First-principles data

[BEEF-vdW] Pd2ZrGa [Fm-3m]: volume = 17.1 Å^3/atom
[PBE] titanium oxybromide (TiOBr) [Pmmn] (remark: it relaxed far from the starting structure): enthalpy of formation = -2.14 eV per atom